DFT results

a short-circuited thin-film capacitor of (001)-oriented P4mm BaTiO₃ contacted by the RuO₂ planes of two SrRuO₃(001) electrodes (21 cation planes thick, ending in BaO, cubic perovskite SrRuO3 strained to fit the film, abrupt single-domain model, planes counted from the interface that the polarization points away from) was studied in r2SCAN+rVV10 (remark: not checked against measurements), where its out-of-plane polar off-centering of cations relative to anions in cation plane 19 equals 0.08 Å, its out-of-plane polar off-centering of cations relative to anions in cation plane 20 equals 0.09 Å and its out-of-plane polar off-centering of cations relative to anions in cation plane 21 equals 0.11 Å.